DFT results

Within DD-r²SCANH, rock-salt ClTl (space group Fm3̄m, #225) (ε_biax = +2% in the (110) plane, all other strains zero) is found to have a calculated smallest direct gap of 3.857 eV. In the lab, unstrained ClTl (Pm-3m) shows a smallest direct gap of 3.42 eV.

C₈H₆N₂O₂Se₄ (space group P1̄, #2) ((100) in-plane biaxial strain of -0.8%) was studied in N12-SX, where its calculated smallest direct gap equals 1.351 eV.

Within DFT (LDA), Hg₃Se₄Sn (space group I4̄2m, #121) (-1% uniaxial strain parallel to [100]) (remark: doubtful: the gap is so narrow that the bands may be crossed or inverted) is found to have a calculated smallest direct gap of 0.996 eV.

Within DFT-HSE06, HfSTe (space group R-3m) is found to have a calculated smallest direct gap of 1.105 eV.